DFT results

YScRuPd in F-43m | DFT (r2SCAN) | electrons per atom (filled shells, Pd 4d) 9.2 | band centre from the Fermi level (filled shells, Pd 4d) -3.63 eV
Ti5GeSb3 in P6_3/mcm, #193 | DFT (r2SCAN) | electrons per atom (filled shells, Ti 3d) 3.1 | band centre from the Fermi level (filled shells, Ti 3d) -1.98 eV | electrons per atom (filled shells, Ge 4s) 1.4 | band centre from the Fermi level (filled shells, Ge 4s) -9.47 eV | electrons per atom (filled shells, Ge 4p) 3.0 | band centre from the Fermi level (filled shells, Ge 4p) -3.75 eV